First-principles data

monoclinic K$_2$NaNpSe$_4$ (P2/m) | r2SCAN+rVV10 | m$_h$* (∥ b): 1.9 m₀ | effective hole mass 6° away from the [101] direction: 26 m₀
monoclinic KNaCuBr$_3$ (P2$_1$/m) | r2SCAN+rVV10 shifted to the HSE06 gap | n at 589 nm along the indicatrix axis 5° from the crystallographic c axis: 1.76 | refractive index (589 nm, nearly ⊥ bc plane): 1.77 | refractive index along the b axis at 589 nm: 1.79
monoclinic Na$_2$AsI$_5$ (Cm) | r2SCAN+rVV10 | size of the As NMR quadrupolar coupling C$_Q$: 26.7 MHz | As NQR frequency ν$_{NQR}$ (highest line): 13.6 MHz
rhombohedral HgSnF$_6$ (R-3) | DFT-r2SCAN | n(Hg 5d) per atom summed over filled states: 9.9 | VBM-referenced center of mass of the occupied Hg 5d partial DOS: -3.01 eV | n(Sn 5s) per atom summed over filled states: 0.5 | VBM-referenced center of mass of the occupied Sn 5s partial DOS: -6.04 eV | n(Sn 5p) per atom summed over filled states: 0.6 | VBM-referenced center of mass of the occupied Sn 5p partial DOS: -3.39 eV
tetragonal La$_2$ScAu$_4$Al$_3$ (P-4m2) | DFT-r2SCAN | C$_{11}$: 143 GPa | C$_{12}$: 56.4 GPa | C$_{13}$: 81.0 GPa | C$_{33}$: 122 GPa | C$_{44}$: 26.2 GPa | C$_{66}$: 32.7 GPa
Heusler Ni$_2$ZrIn (Fm-3m) | DFT-r2SCAN | density of states at the Fermi energy: 0.80 per eV per atom
triclinic As$_2$Se$_2$S (P-1) | r2SCAN+rVV10 | volume per atom: 26.5 Å^3/atom
Cs2RbTlO3 (C2/m) | r2SCAN+rVV10 | heat of formation: -1.26 eV atom⁻¹
cubic FeCo (Fd-3m) | DFT-r2SCAN | partial DOS of Fe 3d states at E$_F$ per eV and Fe atom: 0.44 | partial DOS of Co 3d states at E$_F$ per eV and Co atom: 0.64
monoclinic K$_3$La$_2$PuS$_6$ (C2/m) | r2SCAN+rVV10 | abs(m$_{spin}$) on Pu (SOC): 4.57 μB | total spin mag. moment incl. SO coupling: 4.86 μB per formula unit
monoclinic Sc$_2$NiPdSb$_2$ (Pm) | r2SCAN + SOC | VB split-off energy: 0.17 eV | hole-band spin splitting: 0.00 meV | valence-band linear Rashba/Dresselhaus spin-splitting coefficient: 0.08 eV Å | conduction-electron spin splitting: 0.00 meV | CB spin-splitting coefficient α: 0.08 eV Å
Sc3PdN (Pm-3m) | DFT-r2SCAN | CIELAB lightness: 69 | a* (CIELAB colour): 0.00 | CIELAB yellow-blue coordinate b*: 1 | CIELAB chroma C*: 1
tetragonal Hf$_2$Pd$_9$Cu (P4/mmm) | DFT-r2SCAN | C$_{11}$: 236 GPa | C$_{12}$: 157 GPa | C$_{13}$: 156 GPa | C$_{33}$: 230 GPa | C$_{44}$: 99.2 GPa | C$_{66}$: 96.3 GPa
tetragonal BaMgAgBi$_2$ (I-4m2) | r2SCAN+rVV10 | density of states at the Fermi energy: 0.39 per eV per atom
tetragonal Ca$_2$Pd$_2$AgIn$_5$ (P4/mbm) | DFT-r2SCAN | volume per atom: 22.4 Å^3/atom
Hf2MnSi2 (P4/mbm) | DFT-r2SCAN | size of the Mn NMR quadrupolar coupling C$_Q$: 5.11 MHz | Mn NQR frequency ν$_{NQR}$ (highest line): 1.53 MHz | electric field gradient V$_{zz}$ at Si: -1.95 ×10²¹ V/m² | Si-site field-gradient asymmetry parameter: 0.69